Computed values

At the r²SCAN level, MoVN (space group P4/nmm) shows a V/N of 11.0 A^3/atom.